Computed values

compound, space group, system, functional, remark, result
Si-O hydrolysis of Si(OH)3-OZr(OH)3(aq) by H2O (Zr silicate cluster), -, "in pure water, 3 extra waters treated explicitly, associative pathway other than the most favorable one found", r²SCAN-D4/SMD//B3LYP-D4, "this method missed its lab check; the metal has fewer neighbors than in many solids, so may react far more easily than its film; the metal may hold too few waters; forms with a further bridge, which can be much lower, were left out", Gibbs free energy barrier at 25 °C (largest rise from the reactants or any preceding minimum) 79.2 kJ mol⁻¹
tellurantimony (Sb2Te3), -, "Ge_{Te}, 6c Wyckoff site, 3 Sb neighbors, mean distance 3.00 Å", r²SCAN+rVV10, -, Bader charge of the Ge atom in charge state -2 -0.07 e
the reaction AlH2(iPr-amd)* → AlH2* + iPr-amd* on Al/Co-terminated CoAl(110), -, "iPr-amd: N,N'-diisopropylacetamidinate", r²SCAN+rVV10//rev-vdW-DF2, "the same calculation in rev-vdW-DF2 missed its lab check; only an estimate, as no saddle converged; the slab's lower magnetic state isn't used; further bonds break past the saddle", activation energy (Ea) relative to the adsorbed reactant state 3.73 eV; apparent activation energy relative to the gas-phase reactant -0.73 eV
Si44N62H26 supercell representing amorphous SiN:H with 20 at% H, -, "one HF molecule, lowest-energy interstitial site of one cell, centre 2 Å from the nearest pristine host atom, shortest contact with the host H···N 1.57 Å", r²SCAN+rVV10, "not checked against measurements; the glass is a bond-switching model; for the intact gas, which may also react with the glass", "binding energy of the dissolved species in the host (free gas as zero, negative if bound) -0.61 eV; zero-point vibrational energy (ZPVE) correction to the solution energy 0.06 eV"
gas-phase reaction CH3CH2SH + SiH(NH2)3 → H2 + Si(NH2)3(SCH2CH3), -, second reactant: a molecular model of a hydride on nitride; surface modeled: silicon nitride, transition-state theory with Eckart tunneling on CCSD(T)//ωB97X-D3(BJ), not checked against measurements, "log10 rate constant (cm3 molecule-1 s-1, 100 °C, high-P limit) -38.0; log10 rate constant (cm3 molecule-1 s-1, 200 °C, high-P limit) -33.3; log10 rate constant (cm3 molecule-1 s-1, 300 °C, high-P limit) -30.2; log10 rate constant (cm3 molecule-1 s-1, 400 °C, high-P limit) -28.0"
"OH-terminated α-quartz SiO2(0001) (geminal silanols, 9.7 OH/nm²)", -, "etch step (*O)2SiF2 + PF5(g) → (*O)SiF3 + *OPF4 (PF5 breaking the Si-O back bond), lateral cell size: 1.44 nm²", r²SCAN+rVV10, -, "Δμ⊥ per cell (initial surface → adsorbed products, outward positive) -0.11 e Å"
"Zr adatom on a free-standing 1T-HfS2 monolayer with a nearest-neighbour S divacancy across the layer, one vacancy in the top and one in the bottom face", -, -, rev-vdW-DF2 on r²SCAN+rVV10 geometries, the same calculation in r2SCAN+rVV10 missed its lab check; includes a lasting relaxation of the sheet; a site away from the opening is lower, "E_bind at the most favourable binding site, free-atom reference, positive when bound 5.82 eV; energy of the lowest-energy site referenced to the adatom on the pristine sheet -0.43 eV"
amorphous 5:1:6 indium-gallium-zinc oxide, -, "In atom (neighbours O at 2.01, 2.04, 2.12 and 2.31 Å; nearest metal Zn at 3.07 Å; 2.22 Å from the defect) at an O vacancy (charge +2; the missing O was bonded to 2 In and 1 Ga; nearest metals In at 2.2 Å, Ga at 2.5 Å, Zn at 3.2 Å, Zn at 3.3 Å and In at 3.3 Å)", r2SCAN, "not checked against measurements; a learned potential made the glass; includes a lasting rearrangement of the glass; without the cell's charged background, about 0.2 eV higher per unit of positive charge; with the core hole its sign may differ", "initial-state In 1s core-level binding energy shift relative to the In average in the defect-free film 0.70 eV; ΔEB(In 1s, initial state) with respect to the same site in the defect-free cell 0.72 eV"
Mo2N, "I4_1/amd, no. 141", "cobalt diffusing by the vacancy mechanism, substitutional on the Mo site, paired with V_Mo", optB86b-vdW on r²SCAN geometries, -, magnetic moment of Co at the transition state 0.51 μ_B
CH3CNC + O → CH2CNC + OH reaction with all species adsorbed on Rh(111), -, -, harmonic transition-state theory on rev-vdW-DF2, this method missed its lab check on barriers, "log10(kf/s⁻¹) at 200 °C, per site at unit coverages 1.9; log10(kf/s⁻¹) at 300 °C, per site at unit coverages 3.6; log10(kf/s⁻¹) at 400 °C, per site at unit coverages 4.9; log10 of the site-normalized backward rate constant in s⁻¹ at unit coverages, 300 °C 6.3"
"V_O with NH added, near the amorphous Al2O3/amorphous In3GaZn2O8 interface", -, "within non-crystalline Al2O3, 0.4 Å from interface no. 1", r2SCAN, one site in one model; a lower structure may be missing; not checked against measurements, "passivation energy relative to N2 and H2 molecular reservoirs (negative = exothermic), EF at midgap of amorphous In3GaZn2O8 2.09 eV; passivation energy, NH3 in and H2 out, exothermic < 0, Fermi level at amorphous In3GaZn2O8 mid-gap 3.08 eV"
ordered Hf0.5Zr0.5O2, "Pc, no. 7", "La_{Hf}, polar orthorhombic phase, Hf and Zr in alternate (001) planes, charge 0, spin 1/2, about C1 symmetry, nucleus: Zr with 7 O at 2.05 to 2.23 Å, 3.18 Å from the atom with the most spin", HSE06, "a lower, rearranged state exists; the defect's images may have set the spin's place; the isotropic part lacks core polarization", "b(⁹¹Zr) (axial hf coupling, A∥ = a + 2b) -0.33 MHz"
CO2(ads) → CO(ads) + O(ads) on IrAl(110) with mixed Al/Ir termination, -, -, optB88-vdW//rev-vdW-DF2, the same calculation in rev-vdW-DF2 missed its lab check, activation energy (Ea) relative to the adsorbed reactant state 0.24 eV; apparent activation energy relative to the gas-phase reactant -0.31 eV
4H-SiC, -, "Zn_{i}, in the lowest-energy configuration along its migration path", r2SCAN, a rival form or path lies close; not checked against measurements, defect relaxation volume for q = 0 15.3 Å3
TS of SiCl(CH3)3 + Si(NH2)(OSiH3)3 → Si(CH3)3(NHSi(OSiH3)3) + HCl (gas phase), -, "singlet path, step 1 of 2; second reactant: a molecular model of an amino group on oxide; surface modeled: silicon oxynitride", ωB97X-D3(BJ), -, modulus of the imaginary frequency ω‡ 90 cm-1; sum of Hirshfeld charges on the atoms of the first reactant -0.15 e
MoOBr2 adsorbed on Mo/Si-terminated tetragonal MoSi2(110), -, -, detailed balance with unit sticking on r²SCAN+rVV10//rev-vdW-DF2, the same calculation in rev-vdW-DF2 missed its lab check on binding energies, log10 k_des(200 °C) in s⁻¹ -31.5; log10 k_des(300 °C) in s⁻¹ -22.6; log10 k_des(400 °C) in s⁻¹ -16.4
"BCl3/m-HfO2(-111) adsorption system, fluorinated surface with 18.3 fluorine atoms/nm²", -, 0.76 intact molecules per nm², HSE06-D3//r²SCAN+rVV10, "not checked against measurements; the surface is metastable, as it has a lower form", E_ads (negative for stable adsorption) -0.51 eV
amorphous GaZnO_x (Ga/Zn = 1/1), -, "Zn atom (with a share of the trapped electrons; neighbours O at 1.99, 2.00 and 2.08 Å; nearest metal Ga at 2.39 Å; 1.59 Å from the defect) at an O vacancy (charge 0; the missing O was bonded to 1 Ga and 2 Zn; nearest metals Ga at 1.4 Å, Zn at 1.6 Å, Zn at 2.2 Å, Ga at 3.1 Å and Ga at 3.5 Å)", HSE06 ΔSCF on r²SCAN geometries, not checked against measurements; a learned potential made the glass, ΔEB(Zn 2p) with respect to the pristine-film Zn average -0.26 eV
Mo3Si, Pm-3n, "interstitial O, most stable site, O taken from H2O with release of H2", RPBE on rescaled r²SCAN geometries, not checked against measurements, E_sol (no ZPE) 3.33 eV; ZPE-corrected solution energy (ZPE from r2SCAN) 3.15 eV
amorphous InGaZnO4 of low density (5.24 g/cm³), -, "Ga atom (bonded to 4 O; 3.03 Å from the defect) at an O vacancy holding two H (charge 0; as two H on metals; the missing O was bonded to 2 In and 1 Ga; nearest metals Ga at 1.8 Å, In at 2.3 Å, In at 2.4 Å, Ga at 3.2 Å and Ga at 3.4 Å)", LAK on r²SCAN geometries, such values missed their lab check; a learned potential made the glass, ⁷¹Ga quadrupole coupling constant (C_Q) -17.7 MHz
Na on W's site in amorphous W2N, -, mean over sites, PBEsol on r²SCAN geometries, not checked against measurements; a learned potential made the glass; only 1 site gave a value; sites were chosen for an easy hop of the host's atom, "binding energy of the solute–V_W pair at neighbouring sites (positive = bound) 0.60 eV; activation barrier for a jump into an adjacent vacant W site 0.21 eV; difference in vacancy-mediated diffusion activation energy from W self-diffusion, taken as barrier difference less vacancy binding energy -1.99 eV"
the reaction TaF5(g) + 13/2 SiH2I2(g) → TaSi2(s) + 5/4 SiF4(g) + 13/4 SiI4(g) + 13/2 H2(g), -, -, rev-vdW-DF2, "this method missed its lab check, putting depositions too far uphill", "ΔE_rxn (electronic) -2.89 eV; free energy of reaction, ΔGr, at 200 °C and a partial pressure of 1 bar for each gas -4.02 eV; free energy of reaction, ΔGr, at 300 °C and a partial pressure of 1 bar for each gas -4.21 eV; free energy of reaction, ΔGr, at 400 °C and a partial pressure of 1 bar for each gas -4.43 eV"
aqueous [Ru(HO2)2(OH)2(H2O)2], -, "octahedral, triplet, ligand bound by 2 O, protonated at O ×2; ligand, in any protonation state: peroxide", B3LYP-D4/C-PCM with no outer waters, -, O–H distance for the bond involving the most positive hydrogen atom 0.973 Å; vibrational ZPE 293.1 kJ mol⁻¹; ruthenium coordination number (CN) 6
bare TiN(100) surface, -, "reaction [C4H9S]* + MoCp2H2 → H* + [C4H9S]MoH(C5H5)2 (MoCp2H2 = bis(cyclopentadienyl)dihydridomolybdenum) at a full inhibitor layer of butanethiol (bound by BuSH → C4H9S* + ½ H2; 5.6 per nm²), less one molecule per cell,, 10 Pa gas pressure, 1.78 nm² cell", transition-state theory on r²SCAN+rVV10, "not checked against measurements; a higher saddle may lie on the way; from a constrained structure, not a true saddle; other bonds change too; the reference layer relaxed to a lower form; with estimated vibrations", log10 of the reverse rate constant in s⁻¹ at 250 °C 1.0